{"compound": "monoclinic LaNi", "space_group": "C2/m", "method": "PET-OMat-S (machine-learned potential)", "volume [Å³/atom]": 26}
{"compound": "tetragonal AgHg2InSe4", "space_group": "I-42m", "method": "HISS", "volume [Å³/atom]": 28}